Calculated properties

AuFeSr$_{2}$O$_{6}$ in R$\bar{3}$, no. 148
functional: HSE
remark: not the ground state; doubtful
average volume per atom: 12.2 Å^3/atom